1. Na8Mg2In4SnGeTeSe4S11 (P1): DFT-r2SCAN computed bandgap energy 2.3 eV
2. Mn₂Sr₂O₄Se (Pnma): DFT-r2SCAN net magnetization 0.0 Bohr magnetons per atom
3. In₃TlAs₂P₂ (Cmm2): DFT-r2SCAN V/N 28 Å3/atom
4. GeSi8C9 (I-4m2): r2SCAN+rVV10 incompressibility 225 GPa
5. SbP₄ (C2/m): r2SCAN+rVV10 incompressibility 35 GPa
6. TlBa2SmO5 (Pnma): DFT-r2SCAN crystal density 6.87 g/cm3, ΔE vs. competing phases 10 meV atom⁻¹
7. (110) Bi₂Ru₈Hf₃Sc₃ surface (Pm3̄m): RPBE non-dissociative N₂ adsorption energy with the RPBE functional -1.28 eV
8. CaZr20Nb6N27 (Fm-3m): DFT-r2SCAN incompressibility 268 GPa